YCuGa2 (Cmmm) by DFT-r2SCAN => average volume per atom 18.3 Å³ per atom
O9 Ra3 Yb4 (R32) by DFT-r2SCAN => average electron effective mass 49.00 m_e
LaScGe (I4/mmm) by DFT-r2SCAN => EFG Vzz (La) 1.08 ×10²¹ V/m², ηQ(La) 0.00, abs(CQ) for La 5.39 MHz, La NQR frequency ν_NQR (highest line) 1.15 MHz, EFG Vzz (Sc) 1.41 ×10²¹ V/m², ηQ(Sc) 0.37
Am1 H4 Mg1 (Cmc21) by DFT-r2SCAN => average volume per atom 11.3 Å³ per atom
guyanaite (chromium oxide hydroxide) (Pmn21) by r2SCAN+U => average spin moment per Cr atom including induced moments 3 Bohr magnetons
barium manganate(V) (Ba3Mn2O8) (R-3m) by GW (G0W0 from r2SCAN) => theoretical Eg (direct) 3.38 eV, bandgap calculated with spin–orbit coupling (SOC) 3.35 eV, QP renormalization factor Z_VBM 0.73, quasiparticle renormalization factor Z at the CBM 0.73
Fe3 Pd2 Pt1 (Cmmm) by DFT-r2SCAN => perceptual lightness L* 82, CIE 1976 a* coordinate 0.00, CIELAB b* 3, chroma in the CIE L*a*b* colour space 3
Pd8Sb2Te (C2/m) by DFT-HSE06 => bandgap calculated with spin–orbit coupling (SOC) 0.00 eV
Ag1 F6 Rh1 (P-1) by DFT-r2SCAN => energy above hull (E_hull) 0.0 meV per atom, atomization energy per atom 3.29 eV/atom, ρ_calc 5.01 g/cm³
Ca2 Cu1 Ga1 (P21/m) by DFT-r2SCAN => σ_abs/V for a small spherical nanoparticle in water at λ = 400–700 nm 39 μm²/μm³, σ_abs/V for a small spherical nanoparticle in water at λ = 700–1350 nm 4.8 μm²/μm³
Sc2 Zn6 Zr1 (P6/mmm) by DFT-r2SCAN => d ln μ/d ln V of the magnetic moment μ 1.67, bulk modulus 92.9 GPa
K3 O5 Tc1 (P3121) by DFT-r2SCAN => effective hole mass parallel to the ab plane 32 m_e, effective hole mass along the crystallographic c axis 25 m_e
Ca2Ni4GaP3 (P-4m2) by DFT-r2SCAN => average Bader volume of Ca 12.1 Å^3, average Bader volume of Ni 13.1 Å^3, average Bader volume of Ga 14.2 Å^3, average Bader volume of P 18.3 Å^3
Ti5Si2C3 MAX phase by DFT-r2SCAN => real permittivity ε′ at 633 nm 3.7, absorptive part ε2 of the complex permittivity for 633 nm light 19
Ba1 Br8 In6 (P-3) by r2SCAN+rVV10 => energy above hull (E_hull) 73 meV per atom, atomization energy per atom 3.03 eV/atom, ρ_calc 4.94 g/cm³
C13H17N3OS (P-1) by r2SCAN + spin-orbit coupling => valence-band spin-splitting energy 0.00 meV, spin-splitting parameter α of the valence band 0.00 eV Å, spin splitting of the conduction band 0.00 meV, spin-splitting coefficient αCB 0.00 eV Å